DFT results

| Formula | Symmetry | System | Functional | Shear modulus G [GPa] | Elastic modulus (E) [GPa] |
|---|---|---|---|---|---|
| β-BaZn2As2 | I4/mmm | - | r2SCAN+rVV10 | 30 | 76 |
| Sc2SeS | R3m | - | r2SCAN | 62 | 154 |
| Li4Mn3O8 | C2/m | - | r2SCAN+U | 77 | 188 |
| trigonal dititanium carbide | R-3m | NSP calculation | r2SCAN | 68.9 | 178 |
| KNa3Hf2O6 | P6_3/mcm | - | r2SCAN | 26 | 70 |
| W5N6 | P63/mcm | - | r2SCAN | 242 | 591 |
| L12 FePd3 | Pm-3m | - | r2SCAN | 72 | 192 |
| TbFe6Sn6 | Cmcm | - | r2SCAN | 66 | 163 |
| Ti4ZnBi2 | I4/mcm | - | r2SCAN | 49 | 123 |
| Li2BaPb3 | P6/mmm | - | PBEsol | 17 | 43 |
| Sr2NbO4 | I4/mmm | - | PBEsol | 65 | 170 |
| In4Te3Se | P2/c | - | r2SCAN+rVV10 | 16 | 44 |
| Tl6TeO6 | R-3 | - | r2SCAN+U | 11 | 30 |
| Tl2Sb3Te6 | R-3m | - | r2SCAN+rVV10 | 9 | 26 |
| Pr2Ni3Si5 | Ibam | - | r2SCAN | 85 | 209 |
| LaIr2As2 | P4/nmm | - | r2SCAN | 66 | 174 |